First-principles data

IrNiCuAg4 (Cm) was studied in vdW-DF-C09 (remark: doubtful: it includes the strain energy of another functional's geometry), where its energy of mixing from IrNiCu5 and IrNiAg5 in the Cm structure equals 47.13 meV/atom.